At the r2SCAN+D3(BJ) level, a nanosheet of Pt₂S₃Se (remark: doubtful) shows an electron affinity χ of 4.76 eV.

At the MACE-MPA-0 (machine-learned potential) level, Y2Mo2Ge2C in C2/m shows a GH of 54.87 GPa, an isotropic Young's modulus in the Voigt–Reuss–Hill (VRH) scheme of 140.4 GPa, a Hill-averaged Poisson ratio of 0.279, a vL (polycrystal) of 5.088 km s⁻¹, an aggregate shear-wave velocity VS of 2.816 km s⁻¹ and a θD from elastic constants of 355.9 K.

At the PBEsol level, Cs₃AgF₄ in Immm (remark: without LO-TO splitting) shows an ω_max(Γ) of 303 cm⁻¹.

According to r²SCAN, Au substituting for Pd in Y2PdGa in P21/m (1 in 8) has an energy of substitution of -0.08 eV.

At the HSE06 level, the (112̄0) RbGaPH surface in P3m1 (3.9 Å film) shows a theoretical direct gap Eg,dir of 2.825 eV.

At the HISS+SOC level, Sb at the As position (site 4 of 7) in In₈PAs₇ in Cm (1 in 21) shows a theoretical maximum gap around the Fermi energy of 0.498 eV and a theoretical energy gap between occupied and unoccupied states of 0.498 eV.

At the PBEsol level, a neutral Te vacancy (site 2 of 4) in Cd₆HgS₃Te₄ in R3m (42-atom cell) shows a mean radial shift ⟨Δr⟩ of the defect's first neighbours (negative if inward) of -0.510 Å and a maximum host-atom displacement Δr_max of 0.805 Å.

According to vdW-DF, WRhPtNi in I4̄m2 has an electronic density of states near the Fermi level (within about 0.2 eV) of 0.662 states/eV per atom and a Fermi velocity averaged over the Fermi surface of 3.961 10⁵ m/s.

At the HISS level, the (110) ZnCN₂ surface in I4̄2d (9.3 Å film) shows an electron affinity χ of 2.17 eV.

According to PBEsol, a (100) slab of PdAg₄Sn (about 9 Å thick (on the ordered crystal's own axes), with Cu for the outermost Ag) has a work function φ of 4.77 eV.

At the optB88-vdW level, Pt₆PbAl in P4/mmm shows an electronic density of states near the Fermi level (within about 0.4 eV) of 0.503 states/eV per atom.

According to r²SCAN, Mg substituting for Ca in CaWO4 in C2/c (1 in 4) has an energy of substitution of 2.29 eV.

At the SevenNet-l3i5 (machine-learned potential) level, a neutral Mo-on-Te antisite (site 5 of 6) in WMo3Se2Te6 in Cm (24-atom cell, from the pure elements) (remark: doubtful: it includes the strain energy of another functional's geometry) shows an E_form of 2.61 eV.

At the r²SCAN level, the (10-11) surface of Ta2W2Mo in R-3m (11.3 Å film) shows a surface formation energy of 3.70 J/m^2.

According to r2SCAN+rVV10, a nanosheet of Sn₄PtS₃Se₇ in Cm (2 layers) (remark: doubtful) has an electron effective mass of 0.65 m_0.

According to LDA, Cu₅Sb in C2/m has a volume of 12.9 Å³/atom.

According to r²SCAN, a neutral O vacancy (site 1 of 2) in TiSiO₄ in P6₃mc (36-atom cell) has a mean radial shift ⟨Δr⟩ of the defect's first neighbours (negative if inward) of -0.271 Å and a maximum host-atom displacement Δr_max of 0.344 Å.

At the PBEsol level, the (111) surface of Zr3Sn in Pm-3m (10.2 Å film) shows a work function φ of 4.27 eV.

At the optB88-vdW level, Sn at the Ta position (next to 12 Co and 4 Ta) in TiTa₃Co₈ in P4̄m2 (1 in 6) shows an electronic density of states near the Fermi level (within about 0.4 eV) of 1.490 states/eV per atom, a spin polarization near the Fermi level of -16.37 %, a total spin moment ms of the cell of 6.192 μB and a largest local magnetic moment (spin contribution) of 0.429 μB.

According to r2SCAN+SOC, a neutral Cu vacancy (site 3 of 5) in Pt₂NiAgCu₈ in P2/m (24-atom cell, from the pure elements) (remark: doubtful: it includes the strain energy of another functional's geometry) has an E_form of 1.50 eV.

According to r²SCAN, W at the Pt position (next to 3 Pt and 3 Te) in Pt₂Te₃ in C2/m (1 in 12) has an electronic density of states near the Fermi level (within about 0.4 eV) of 0.320 states/eV per atom.

According to HSE12, FeGaAl in I4mm has a theoretical direct gap Eg,dir of 2.010 eV.

According to vdW-DF2, the (10-11) surface of RuRh in P-3m1 (9.0 Å film) (remark: doubtful: it includes the strain energy of another functional's geometry) has a surface formation energy of 2.17 J/m^2.

According to TASK, Dion–Jacobson CsBiNb₂O₇ has a theoretical maximum gap around the Fermi energy of 3.499 eV and a theoretical energy gap between occupied and unoccupied states of 3.499 eV.